Simulation summary

compound  space group  case  functional  remark  result
amorphous Ga-Zn mixed oxide with a molar Ga-to-Zn ratio of 1:1  -  Ga atom (neighbours O at 1.84, 1.87 and 1.98 Å; nearest metal Ga at 2.86 Å; 1.95 Å from the defect) with the most spin in its sphere at an O vacancy holding one H (charge 0; as H on metal; the missing O was bonded to 2 Ga and 1 Zn; nearest metals Ga at 1.6 Å, Ga at 2.0 Å, Zn at 2.2 Å, Ga at 3.3 Å and Ga at 3.5 Å)  LAK on r2SCAN geometries  a learned potential made the glass; it may ionize in a larger cell; this form is never the stable one in HSE06  integrated s spin density within the atom's PAW sphere 0.191 electrons; p-projected spin density integrated over the atomic PAW sphere 0.118 electrons; local d spin magnetization in the PAW sphere -0.002 electrons
the reaction Ru(PF3)* → Ru* + PF3* on Al-terminated RuAl(100)  -  -  RPBE//rev-vdW-DF2  -  forward activation barrier from the adsorbed reactant 1.55 eV
electron-impact ion-pair formation from gas-phase ZrH4 giving ZrH3⁺ and H⁻  -  -  r2SCAN-D4//ωB97X-D3(BJ)  not checked against measurements  0 K thermochemical limit for the reaction 9.81 eV
isolated neutral Mg–S atom pair  -  for the lowest-energy unrestricted determinant found  scalar-relativistic MP2  unlike r2SCAN's  net unpaired electron count at an internuclear distance of 0.125 Å 2; net unpaired electron count at an internuclear distance of 0.15 Å 2; net unpaired electron count at an internuclear distance of 0.3 Å 2
hydroxylated α-cristobalite SiO2(101) (single silanols, 4.9 OH/nm²)  -  N atom (in C4H14N3Sn; bonded to 2 H and Sn; accepting an H bond from O) of the adsorbed product of the step O-Sn(NMe2)3* + NH3 → O-Sn(NH2)(NMe2)2* + HNMe2 (earlier: Sn(NMe2)4 binds at O-H and loses NMe2 as HNMe2), areal coverage of 0.61 per square nanometer  HSE06 ΔSCF on r2SCAN+rVV10 geometries  its lab check passed, but had no case like this; the product may have lower forms  BE(N 1s) relative to E_vac of the surface prior to adsorption (single-line experimental calibration) 404.78 eV
clean Mo(110)  -  reaction C2H5S* + H2 → C2H6S + H* at a full inhibitor layer of diethyl sulfide (bound by Et2S → C2H5S* + C2H5*; 2.6 per nm²), simulation cell cross-section 1.54 nm²  optB88-vdW//r2SCAN+rVV10  r2SCAN+rVV10 missed its lab check on layers' densities and losses; the reference surface relaxed to a lower form; the saddle may be that of another motion  activation energy E_a referenced to the adsorbed state 0.66 eV; E_TS − E(separated reactants) 0.57 eV; maximum barrier from a local minimum on the reaction path 1.67 eV
Si  -  single vacancy complexed with a Sn substitutional (VSi–SnSi), charge -1, spin 1/2, about C2h symmetry, nucleus: Si with 3 Si at 2.34 to 2.40 Å and 1 Sn at 2.81 Å, 3.8 Å from the atom with the most spin, mean of 2 alike  hybrid DFT (HSE06)  sensitive to the k-mesh; rough, as it's sensitive to the k-mesh; the isotropic part lacks core polarization  ²⁹Si isotropic hf coupling (A_xx + A_yy + A_zz)/3 64.8 MHz; axial component b of the ²⁹Si hyperfine tensor (A∥ = a + 2b) 4.79 MHz
α-Al2O3 (0001) (hydroxylated, bridging OH: 15.3 nm⁻²)  -  Ti atom (bonded to 4 O, and to O of the surface) of intact adsorbed Ti(OiPr)4, areal coverage of 0.73 per square nanometer  r2SCAN ΔSCF on r2SCAN+rVV10 geometries  not checked against measurements; less sure for a transition metal in a compound  initial-state part of the Ti 2p3/2 shift (relative to Ti bonded to 4 O in gaseous Ti(OiPr)4) 0.68 eV
non-crystalline InGaZnO4 formed by cooling at 270 kelvin per picosecond  -  In atom (bonded to 5 O; 3.39 Å from the defect) at an O vacancy holding one H (charge +1; as H on metal; the missing O was bonded to 1 In, 1 Ga and 2 Zn; nearest metals Zn at 1.6 Å, In at 2.2 Å, Zn at 2.6 Å, Ga at 3.1 Å and In at 3.4 Å)  DFT (r2SCAN)  not checked against measurements; a learned potential made the glass; includes a lasting rearrangement of the glass; without the cell's charged background, about 0.2 eV higher per unit of positive charge; with the core hole its sign may differ  In 1s binding energy shift in the initial-state approximation, relative to the In mean in the pristine film 0.24 eV; initial-state In 1s core-level binding energy shift relative to the same atom in the defect-free structure -0.09 eV
amorphous Si4O5N2  -  one Ar atom, at one cell's bottleneck, in a ring of 7 Si, 3 N and 4 O atoms, centred 2.16 Å from the nearest atom of the undisturbed glass, closest contact Ar to O 2.50 Å  r2SCAN+rVV10  a learned potential made the glass  hopping distance for the barrier crossing 7.7 Å; maximum net host-atom displacement Δr_max for the jump 0.2 Å; diffusion barrier of that individual hop from its less stable site, with coarser settings 2.08 eV; diffusion barrier of that individual hop from its more stable site, with coarser settings 2.45 eV
amorphous In-Ga mixed oxide with a molar In-to-Ga ratio of 3:1  -  O atom (bonded to 3 In and 1 Ga; 2.80 Å from the defect) at an O vacancy holding two H (charge +2; as one H on metal and a hydroxyl; the missing O was bonded to 1 In and 2 Ga; nearest metals In at 1.8 Å, Ga at 1.8 Å, Ga at 2.7 Å, Ga at 2.9 Å and Ga at 3.5 Å)  DFT (r2SCAN)  not checked against measurements; a learned potential made the glass; without the cell's charged background, about 0.2 eV higher per unit of positive charge; with the core hole its sign may differ  O 1s binding energy shift in the initial-state approximation, relative to the O mean in the pristine film 0.17 eV; initial-state O 1s core-level binding energy shift relative to the same atom in the defect-free structure -0.05 eV
monoclinic HfO2  -  interstitial C (C_i), defect charge +4, C1 point symmetry  DFT (r2SCAN)  the structure may be metastable in r2SCAN  average distance between the defect C atom and 4 neighboring O atoms 1.403 Å; net spin magnetic moment 0 μB
Si2N2O  Cmc21, #36  missing N atom (VN), charge 0, spin 1/2, about C1 symmetry, nucleus: Si with 1 O at 1.65 Å and 2 N at 1.77 Å, 2.77 Å from the atom with the most spin  hybrid DFT (HSE06)  a lower, rearranged state exists; the state is in doubt; the isotropic part lacks core polarization  ²⁹Si isotropic hf coupling (A_xx + A_yy + A_zz)/3 58.1 MHz; axial component b of the ²⁹Si hyperfine tensor (A∥ = a + 2b) -8.61 MHz
deprotonation of aqueous [In(C3H4N2)(H2O)5]³⁺ to give [In(C3H4N2)(OH)(H2O)4]²⁺ and H⁺  -  ligand, in any protonation state: pyrazole  ωB97M-V/SMD//B3LYP-D4 with no outer waters and a literature proton hydration energy  this method missed its lab check; the method's mean absolute error on like measurements is 4.1 log units; a structure keeps a stray imaginary mode  pK_a at 25 °C -2.6; standard free energy of reaction (ΔG°_r, 25 °C) -14.9 kJ mol⁻¹
gas-phase dissociative ionization e⁻ + WCp(CO)2(NO) → WCp(CO)(NO)⁺ + CO + 2 e⁻  -  -  B2GP-PLYP-D3(BJ)//ωB97X-D3(BJ)  not checked against measurements; spin-contaminated  0 K thermochemical limit for the reaction 10.57 eV
SiO on Si-terminated RhSi(011) (MnP prototype, axes b < a < c)  -  -  rev-vdW-DF2  this method missed its lab check  adsorption energy (negative values indicate binding) -2.99 eV; E_form (ref. H2O(g), SiH4(g), H2(g)) -1.68 eV
gas-phase reaction Se(SiMe3)2 → Se(SiMe3) + SiMe3  -  -  ωB97M-V//PBE0-D3(BJ)  -  bond-breaking enthalpy at 298 K 347.3 kJ mol⁻¹; Δ_rG (298 K, 1 bar) 292 kJ mol⁻¹; Δ_rG (500 K, 1 bar) 252 kJ mol⁻¹; Δ_rG (700 K, 1 bar) 213 kJ mol⁻¹
unsupported (-101) nanosheet comprising 8 cationic layers of m-ZrO2 (P21/c)  -  after adsorption of 2 H2O per 35 Å² on each of the two surfaces  one-shot HSE06 on r2SCAN+rVV10 orbitals and geometries  this method missed its lab check; sensitive to the arrangement of H; the k-mesh can miss a band edge  ionization energy (IE) from the bulk VBM to the mean vacuum level of the two faces 7.32 eV
elementary step AlF2I* → AlFI* + F* at the Al/Ir-terminated (110) surface of IrAl  -  -  optB88-vdW//rev-vdW-DF2  the same calculation in rev-vdW-DF2 missed its lab check  TS energy vs. gas-phase reactant -1.62 eV
t-Hf0.5Zr0.5O2:Sc (P42/nmc) with 12.5% Sc on the cation sublattice and 3.12% charge-compensating V_O on the O sublattice  -  polar-phase (001) in-plane lattice, ε_∥ = 0%, this phase in its lowest-energy epitaxial orientation, single quasirandom Hf14Zr14Sc4O62 supercell  r2SCAN+rVV10  -  mean Z* of Sc 3.91 e; mean Z* of Hf 5.24 e; mean Z* of Zr 5.34 e; mean Z* of O -2.64 e
NH2* → NH* + H* on Ir(111)  -  -  rev-vdW-DF2  -  N-H bond length in the transition state (breaking bond) 1.36 Å; imaginary frequency of the transition state (magnitude, rigid slab) 1123 cm⁻¹; net atomic Bader charges summed over the adsorbate in the transition state -0.35 e; ΔZPE‡ (forward) -0.19 eV
amorphous indium gallium zinc oxide with an atomic ratio of In:Ga:Zn = 4:2:3  -  In atom (with a share of the trapped electrons; neighbours O at 2.04, 2.13, 2.21 and 2.25 Å; nearest metal In at 2.81 Å; 2.24 Å from the defect) at an O vacancy (charge 0; the missing O was bonded to 4 In; nearest metals In at 2.2 Å, In at 2.2 Å, In at 2.4 Å, In at 2.4 Å and In at 3.1 Å)  LAK on r2SCAN geometries  such values missed their lab check, which had only other elements; a learned potential made the glass  ¹¹⁵In quadrupolar coupling constant C_Q -161 MHz; quadrupole asymmetry parameter η 0.64
O-terminated TiN(111) with 1 ML O on the sites of the next N layer and H on 1/3 of the O atoms  -  tetrakis(dimethylamido)hafnium adsorbed, simulation cell cross-section 0.93 nm²  r2SCAN+rVV10  a lower, reacted state exists  difference in cell dipole moment, after minus before adsorption (positive if its positive end points outward) 0.01 e Å; work function change ΔΦ on adsorption -0.02 eV; ΔE_ZPE of adsorption 0.02 eV; ΔS_ads (harmonic, 250 °C, 1 bar) -199 J/(mol K)
RuSi  Pm-3m, #221  random vacancies on the Ru sublattice, 12% of Ru sites, equivalent to 6.1 per 100 total lattice sites  DFT (PBEsol)  -  D_calc 8.02 g/cm^3; (V − V_perfect)/V_perfect at equal number of lattice sites (uncertainty ≥ 0.5 pp) -2.3 %